crystalline GaSb (F-43m) containing 6.25 Te_Sb impurities per hundred Sb sites (1.1×10²¹ cm⁻³), ordered neutral dopants, undoped-host lattice (r2SCAN+rVV10), site sym. -43m by r²SCAN (remark: not checked against measurements) -> mean nearest-neighbor distance of Te 2.733 Å, displacement of Te from the lattice site 0.00 Å, mean nearest-neighbor distance of the replaced atom in the undoped host 2.643 Å